{"compound": "diffusion of Mn along the fcc Ir Σ5 (310)[001] symmetric tilt GB", "method": "r2SCAN", "remark": "this method missed its lab check", "migration barrier of the Mn interstitial or interstitialcy (along [1-30]) [eV]": 1.20}
{"compound": "Mn grain-boundary diffusion in the (101̄2)[12̄10] symmetric tilt GB of HCP Ru", "method": "r2SCAN", "remark": "this method missed its lab check; may depend on the cell's width", "migration barrier of the Mn interstitial or interstitialcy (along [10-1-1]) [eV]": 1.94}